Calculated properties

Y6N3S2O in C2/m, on the lattice of Sc6N3S2O by DFT-LDA -> density of electronic states g(E) within roughly 0.4 eV on either side of the Fermi level 0.223 states/eV per atom
Au6Bi3Te2Se in Cm by DFT-LDA -> density of electronic states g(E) within roughly 0.4 eV on either side of the Fermi level 0.412 states/eV per atom
ZrNbVN3 in P-3m1 by MS-PBEl -> density of electronic states g(E) within roughly 0.4 eV on either side of the Fermi level 0.370 states/eV per atom
RhCu2Ag2 in C2/m by GGA-PBEsol -> density of electronic states g(E) within roughly 0.4 eV on either side of the Fermi level 0.653 states/eV per atom, VRH shear modulus G 39.71 GPa, E_VRH 110.0 GPa, maximum zone-centre phonon frequency ω_max of the modelled cell 213.7 cm⁻¹, ΔH_mix relative to RhCu4 (I4/m) and RhAg4 (I4/m) 72.67 meV atom⁻¹, Poisson's ratio (Hill) 0.385
SrCd2AgZn in Fmm2 by r²SCAN -> density of electronic states g(E) within roughly 0.4 eV on either side of the Fermi level 0.496 states/eV per atom, maximum zone-centre phonon frequency ω_max of the modelled cell 179.4 cm⁻¹
WHf3S8 in P-6m2 by rVV10 -> density of electronic states g(E) within roughly 0.4 eV on either side of the Fermi level 0.253 states/eV per atom, VRH shear modulus G 21.32 GPa, E_VRH 55.61 GPa, C11 155.6 GPa, C12 59.93 GPa, C13 10.13 GPa
Y2Co3Ge in R-3m by WC -> density of electronic states g(E) within roughly 0.4 eV on either side of the Fermi level 1.123 states/eV per atom
Ti6NbMo2Ni3 in Cmmm by HISS -> density of electronic states g(E) within roughly 0.4 eV on either side of the Fermi level 0.674 states/eV per atom
ReMo2S4SeTe in Cm by TASK -> density of electronic states g(E) within roughly 0.4 eV on either side of the Fermi level 0.549 states/eV per atom
cubic titanium trialuminide by MS-B86bl -> density of electronic states g(E) within roughly 0.4 eV on either side of the Fermi level 0.545 states/eV per atom
Ta4V3 in P6/mmm by WC -> density of electronic states g(E) within roughly 0.4 eV on either side of the Fermi level 1.066 states/eV per atom
D022 niobium trialuminide by r²SCAN -> density of electronic states g(E) within roughly 0.4 eV on either side of the Fermi level 0.160 states/eV per atom, maximum zone-centre phonon frequency ω_max of the modelled cell 385.1 cm⁻¹